r2SCAN+rVV10 run on a shorted capacitor of wurtzite AlN (0001) between Ti-ended TiN(111) electrodes, 6 cation planes thick, rock-salt TiN strained to fit the film, abrupt single-domain model, at the interface that the polarization points toward (remark: not checked against measurements; the film reconstructed here) finished: number of contacts per unit area between film Al and electrode Ti atoms = 36.0 per nm², minimum distance between Al in the film and Ti in the electrode = 2.88 Å, average Al–Ti contact length (Al in the film, Ti in the electrode) = 2.88 Å